Computed values

Te₂As₂S (R-3m, No. 166), sheet, thickness 1 layer / r²SCAN+rVV10 (remark: doubtful: it includes the strain energy of another functional's geometry) / ΔH_f 0.0 eV per atom
Y₂PdCuAl₄ (Amm2, No. 38) / r2SCAN / ΔH_f -0.7 eV per atom